First-principles data

bare Pd(111) surface, ordered monolayer of the phosphonic acid C8H19O3P (R-PO(OH)2 → RPO3H* + ½ H2, R = octyl) by r²SCAN+rVV10 on rev-vdW-DF2 geometries (remark: not checked against measurements; r2SCAN+rVV10's magnetism here may be an artefact; a small difference, which magnifies errors; at one density or more, without spin, though the layer may be magnetic) => reaction energy per additional molecule as coverage goes from 3.81 to 4.36 nm⁻² (negative if favourable) -1.2 eV
bare Re(0001), ordered monolayer of the thiol C4H10S (R-SH → RS* + ½ H2, R = butyl) by rev-vdW-DF2 (remark: not checked against measurements; a small difference, which magnifies errors) => reaction energy per additional molecule as coverage goes from 3.81 to 4.36 nm⁻² (negative if favourable) -2.4 eV, reaction energy per additional molecule as coverage goes from 4.36 to 5.08 nm⁻² (negative if favourable) -1.8 eV
unmodified AlN (10-10) surface, ordered monolayer of the carboxylic acid C9H18O2 (R-COOH → RCOO* + H*, R = octyl, H* on a surface anion) by optB88-vdW on rev-vdW-DF2 geometries (remark: not checked against measurements; a small difference, which magnifies errors) => reaction energy per additional molecule as coverage goes from 2.59 to 3.24 nm⁻² (negative if favourable) -5.8 eV, reaction energy per additional molecule as coverage goes from 3.24 to 4.32 nm⁻² (negative if favourable) -3.3 eV
bare MgO(100), ordered monolayer of the phosphonic acid C8H19O3P (R-PO(OH)2 → RPO3H* + H*, R = octyl, H* on a surface anion) by BEEF-vdW on rev-vdW-DF2 geometries (remark: not checked against measurements; a small difference, which magnifies errors; at one density or more, protons moved, so the layer isn't quite the equation's product; at one density or more, the molecules pull a cation off the surface, and may etch it) => reaction energy per additional molecule as coverage goes from 3.79 to 4.55 nm⁻² (negative if favourable) -4.7 eV
bare CoSi2(111), ending in a Si-Co-Si trilayer, ordered monolayer of the carboxylic acid C7H6O2 (R-COOH → RCOO* + ½ H2, R = phenyl) by optB88-vdW on rev-vdW-DF2 geometries (remark: not checked against measurements; a small difference, which magnifies errors) => reaction energy per additional molecule as coverage goes from 3.28 to 4.10 nm⁻² (negative if favourable) -3.0 eV
bare Rh(111), ordered monolayer of the phosphonic acid C6H6F9O3P (R-PO(OH)2 → RPO3H* + ½ H2, R = 1H,1H,2H,2H-perfluorohexyl) by rev-vdW-DF2 (remark: not checked against measurements; a small difference, which magnifies errors) => reaction energy per additional molecule as coverage goes from 2.30 to 2.68 nm⁻² (negative if favourable) -2.8 eV, reaction energy per additional molecule as coverage goes from 2.68 to 3.22 nm⁻² (negative if favourable) -2.3 eV
bare SnO₂(110) in the rutile structure, ordered monolayer of the carboxylic acid C3H6O2 (R-COOH → RCOO* + H*, R = ethyl, H* on a surface anion) by rev-vdW-DF2 (remark: not checked against measurements; sensitive to the slab's thickness; a small difference, which magnifies errors; at one density or more, not every molecule is bonded to the surface; at one density or more, protons moved, so the layer isn't quite the equation's product) => reaction energy per additional molecule as coverage goes from 3.11 to 4.66 nm⁻² (negative if favourable) -0.9 eV
pristine α-Al₂O₃(1-102), ordered monolayer of the phosphonic acid C10H6F17O3P (R-PO(OH)2 → RPO3H* + H*, R = 1H,1H,2H,2H-perfluorodecyl, H* on a surface anion) by optB88-vdW on rev-vdW-DF2 geometries (remark: not checked against measurements; a small difference, which magnifies errors; at one density or more, protons moved, so the layer isn't quite the equation's product) => reaction energy per additional molecule as coverage goes from 2.05 to 2.74 nm⁻² (negative if favourable) -5.4 eV, reaction energy per additional molecule as coverage goes from 2.74 to 3.08 nm⁻² (negative if favourable) -5.4 eV
Si(111), with one OH on each top Si atom, ordered monolayer of the silanetriol C8H20O3Si (O-H* + R-Si(OH)3 → O-Si(OH)2R* + H2O, R = octyl) by rev-vdW-DF2 (remark: not checked against measurements; the silanes aren't cross-linked; a small difference, which magnifies errors) => reaction energy per additional molecule as coverage goes from 3.13 to 3.91 nm⁻² (negative if favourable) -0.7 eV
bare Ir(111), ordered monolayer of the alkyne C8H6 (R-C≡CH → RCC* + ½ H2, R = phenyl) by rev-vdW-DF2 (remark: not checked against measurements; a thicker slab probably binds a little more strongly; a small difference, which magnifies errors) => reaction energy per additional molecule as coverage goes from 3.93 to 4.49 nm⁻² (negative if favourable) -1.3 eV, reaction energy per additional molecule as coverage goes from 4.49 to 5.24 nm⁻² (negative if favourable) -0.8 eV
bare θ-TaN(0001), ending in Ta, ordered monolayer of the phosphonic acid C4H11O3P (R-PO(OH)2 → RPO3H* + ½ H2, R = butyl) by r²SCAN+rVV10 on rev-vdW-DF2 geometries (remark: not checked against measurements; the uncoated surface has a lower, rebuilt form; a small difference, which magnifies errors; at one density or more, a head's P has sunk onto the metal, so it's no plain phosphonate; at one density or more, a proton has passed between the heads, so the equation gives their average form) => reaction energy per additional molecule as coverage goes from 3.84 to 4.48 nm⁻² (negative if favourable) -2.6 eV
bare Ti(0001) surface, ordered monolayer of the amine C12H27N (R-NH2 → RNH2*, R = dodecyl) by optB88-vdW on rev-vdW-DF2 geometries (remark: not checked against measurements; r2SCAN+rVV10's magnetism here may be an artefact; a small difference, which magnifies errors; at one density or more, without spin, though the layer may be magnetic) => reaction energy per additional molecule as coverage goes from 3.85 to 4.49 nm⁻² (negative if favourable) -2.1 eV, reaction energy per additional molecule as coverage goes from 4.49 to 5.39 nm⁻² (negative if favourable) -1.7 eV
unmodified TiN (100) surface, ordered monolayer of the thiol C11H25NS (R-SH → RS* + ½ H2, R = 11-aminoundecyl) by BEEF-vdW on rev-vdW-DF2 geometries (remark: not checked against measurements; a small difference, which magnifies errors) => reaction energy per additional molecule as coverage goes from 3.20 to 3.74 nm⁻² (negative if favourable) 0.4 eV, reaction energy per additional molecule as coverage goes from 3.74 to 4.48 nm⁻² (negative if favourable) -3.6 eV
bare Ni(111) surface, ordered monolayer of the thiol C10H5F17S (R-SH → RS* + ½ H2, R = 1H,1H,2H,2H-perfluorodecyl) by r²SCAN+rVV10 on rev-vdW-DF2 geometries (remark: not checked against measurements; a small difference, which magnifies errors) => reaction energy per additional molecule as coverage goes from 2.40 to 2.75 nm⁻² (negative if favourable) -1.9 eV, reaction energy per additional molecule as coverage goes from 2.75 to 3.21 nm⁻² (negative if favourable) -4.0 eV
bare Ta(110) surface, ordered monolayer of the thiol C11H24OS (R-SH → RS* + ½ H2, R = 11-hydroxyundecyl) by optB88-vdW on rev-vdW-DF2 geometries (remark: not checked against measurements; a small difference, which magnifies errors) => reaction energy per additional molecule as coverage goes from 3.72 to 4.35 nm⁻² (negative if favourable) -3.5 eV, reaction energy per additional molecule as coverage goes from 4.35 to 5.21 nm⁻² (negative if favourable) -3.7 eV
bare GeO₂(110) in the rutile structure, ordered monolayer of the alcohol C8H18O (R-OH → RO* + H*, R = octyl, H* on a surface anion) by rev-vdW-DF2 (remark: not checked against measurements; sensitive to the slab's thickness; a small difference, which magnifies errors; at one density or more, protons moved, so the layer isn't quite the equation's product) => reaction energy per additional molecule as coverage goes from 2.80 to 3.74 nm⁻² (negative if favourable) -1.8 eV, reaction energy per additional molecule as coverage goes from 3.74 to 4.20 nm⁻² (negative if favourable) -0.7 eV
clean β-Ga₂O₃(010), ordered monolayer of the thiol C12H26S (R-SH → RS* + H*, R = dodecyl, H* on a surface anion) by optB88-vdW on rev-vdW-DF2 geometries (remark: not checked against measurements; the uncoated surface has a lower, rebuilt form; a small difference, which magnifies errors) => reaction energy per additional molecule as coverage goes from 1.46 to 2.91 nm⁻² (negative if favourable) -3.1 eV
bare Cu(100) surface, ordered monolayer of the phosphonic acid C12H24F3O3P (R-PO(OH)2 → RPO3H* + ½ H2, R = 12,12,12-trifluorododecyl) by rev-vdW-DF2 (remark: not checked against measurements; a small difference, which magnifies errors) => reaction energy per additional molecule as coverage goes from 3.16 to 3.94 nm⁻² (negative if favourable) -3.2 eV, reaction energy per additional molecule as coverage goes from 3.94 to 4.51 nm⁻² (negative if favourable) -2.7 eV
bare wurtzite ZnO(10-10), ordered monolayer of the thiol C2H6S (R-SH → RS* + H*, R = ethyl, H* on a surface anion) by BEEF-vdW on rev-vdW-DF2 geometries (remark: not checked against measurements; a small difference, which magnifies errors) => reaction energy per additional molecule as coverage goes from 2.98 to 3.98 nm⁻² (negative if favourable) -1.3 eV, reaction energy per additional molecule as coverage goes from 3.98 to 4.47 nm⁻² (negative if favourable) -0.9 eV
unmodified RuO₂ (110) surface, ordered monolayer of the carboxylic acid C7H6O2 (R-COOH → RCOO* + H*, R = phenyl, H* on a surface anion) by rev-vdW-DF2 (remark: not checked against measurements; r2SCAN+rVV10's magnetism here may be an artefact; a small difference, which magnifies errors; at one density or more, not every molecule is bonded to the surface; at one density or more, protons moved, so the layer isn't quite the equation's product; at one density or more, without spin, though the layer may be magnetic) => reaction energy per additional molecule as coverage goes from 3.40 to 5.10 nm⁻² (negative if favourable) -1.2 eV
bare TiO₂(110) in the rutile structure, ordered monolayer of the phosphonic acid C2H7O3P (R-PO(OH)2 → RPO3H* + H*, R = ethyl, H* on a surface anion) by r²SCAN+rVV10 on rev-vdW-DF2 geometries (remark: not checked against measurements; sensitive to the slab's thickness; a small difference, which magnifies errors; at one density or more, not every molecule is bonded to the surface; at one density or more, a proton has passed between the heads, so the equation gives their average form; at one density or more, protons moved, so the layer isn't quite the equation's product) => reaction energy per additional molecule as coverage goes from 3.49 to 5.23 nm⁻² (negative if favourable) -1.1 eV